First-principles data

Sr2LaIn2Sb4 in C2/m
functional: r2SCAN+rVV10
Vzz(Sr): 1.63 ×10²¹ V/m²
electric field gradient asymmetry η at the strontium nucleus: 0.04
modulus of the strontium nuclear quadrupole coupling e²Qq/h: 12.0 MHz
highest nuclear quadrupole resonance frequency of strontium: 2.00 MHz
Vzz(La): 6.69 ×10²¹ V/m²
electric field gradient asymmetry η at the lanthanum nucleus: 0.23

HfGa2 in Cmmm, orthorhombic
functional: r2SCAN
Vzz(Hf): 6.99 ×10²¹ V/m²
electric field gradient asymmetry η at the hafnium nucleus: 0.51
modulus of the hafnium nuclear quadrupole coupling e²Qq/h: 570 MHz
highest nuclear quadrupole resonance frequency of hafnium: 119 MHz

TiSnSe3 in Pnma, orthorhombic
functional: r2SCAN+rVV10
Vzz(Ti): -1.67 ×10²¹ V/m²
electric field gradient asymmetry η at the titanium nucleus: 0.43
modulus of the titanium nuclear quadrupole coupling e²Qq/h: 10.0 MHz
highest nuclear quadrupole resonance frequency of titanium: 2.10 MHz
Vzz(Sn): -10.0 ×10²¹ V/m²
electric field gradient asymmetry η at the tin nucleus: 0.50

Cs3AuS2 in R-3c
functional: r2SCAN+rVV10
Vzz(Cs): -5.62 ×10²¹ V/m²
electric field gradient asymmetry η at the cesium nucleus: 0.85
modulus of the cesium nuclear quadrupole coupling e²Qq/h: 0.466 MHz
highest nuclear quadrupole resonance frequency of cesium: 0.092 MHz
Vzz(S): 10.3 ×10²¹ V/m²
electric field gradient asymmetry η at the sulfur nucleus: 0.00